Q: What does PET-MAD-S 1.6 (machine-learned potential) give for hexagonal CdCu2Sn in P-6m2?
A: The E_form is 0.10 eV per atom.

Task: estimate the PBE result for monoclinic SSe5Zn6 in Cm.
Answer: E_form -0.72 eV per atom

Task: estimate the PET-OMAD-S (machine-learned potential) result for monoclinic MoS8Ta2W in Cm (remark: doubtful: it includes the strain energy of another functional's geometry).
Answer: E_form -1.04 eV per atom

Task: estimate the MACE-MPA-0+D3(BJ) (machine-learned potential) result for cubic CaH6OsSr in F-43m.
Answer: E_form -0.68 eV per atom

Task: estimate the PET-MAD-S 1.6 (machine-learned potential) result for orthorhombic HfPdSi in Pnma.
Answer: E_form -0.98 eV per atom

Q: What does MACE-MPA-0 (machine-learned potential) give for rhombohedral AlAsIn3Sb3 in R3m?
A: The E_form is -0.16 eV per atom.

Task: estimate the LAK result for monoclinic CoGe2Ni2PdSi2 in Pm (remark: doubtful: it includes the strain energy of another functional's geometry).
Answer: E_form -0.17 eV per atom

Q: What does PW91 give for monoclinic Na2O3Sn in C2/c (remark: doubtful: it includes the strain energy of another functional's geometry)?
A: The E_form is -1.79 eV per atom.
Experimentally, Na2O3Sn (phase not stated) has a formation enthalpy of -276 kcal/mol (298 K).

Q: What does PBE give for trigonal ordered Al0.5Ga0.5P in P3m1?
A: The E_form is -0.52 eV per atom.

Q: What does PBEsol give for ZrTi4N5 in Immm?
A: The E_form is -1.91 eV per atom.

Q: What does PBE+D3(BJ) give for rhombohedral MgO6Si2Zn in R3 (remark: doubtful: it includes the strain energy of another functional's geometry)?
A: The E_form is -2.51 eV per atom.

Q: What does PET-OMat-S (machine-learned potential) give for monoclinic As12Ir2LaMn2 in C2/m?
A: The E_form is -0.45 eV per atom.

Q: What does r2SCAN give for orthorhombic HfO8Si2Sn in Imm2?
A: The E_form is -2.68 eV per atom.

Task: estimate the PBE result for trigonal Cs3O8ScV2 in P-3m1.
Answer: E_form -2.55 eV per atom

Q: What does r2SCAN give for orthorhombic Br2Cl3Cs3IRb3 in Cmm2 (remark: doubtful: it includes the strain energy of another functional's geometry)?
A: The E_form is -2.10 eV per atom.

Task: estimate the PET-OMat-S (machine-learned potential) result for Ti3Ni in Pm-3m.
Answer: E_form -0.09 eV per atom

Task: estimate the PW91 result for Hg2PBr in R3m (remark: doubtful: it includes the strain energy of another functional's geometry).
Answer: E_form -0.13 eV per atom

Q: What does r2SCAN give for trigonal Al3BGaIn4N12Sc3 in P3?
A: The E_form is -0.91 eV per atom.

Q: What does revTPSS give for C40 NbSi2 (remark: doubtful: it includes the strain energy of another functional's geometry)?
A: The E_form is -0.70 eV per atom.
As measured, it has a formation enthalpy of -138 kJ/mol, or -0.477 eV/atom (298 K).

Q: What does PBE give for tetragonal LuO8V2Y in I-4m2?
A: The E_form is -3.07 eV per atom.

Task: estimate the MACE-MPA-0 (machine-learned potential) result for monoclinic AlN3Sc2 in C2/m.
Answer: E_form -1.65 eV per atom

Q: What does PBE give for rhombohedral ordered Hf0.8Zr0.2C in R-3m?
A: The E_form is -0.99 eV per atom.

Q: What does PBE give for cubic ordered Hf0.25Zr0.75N in Pm-3m?
A: The E_form is -1.73 eV per atom.

Task: estimate the PBE+D3(BJ) result for monoclinic Mo2ReS5Se in Cm.
Answer: E_form -0.76 eV per atom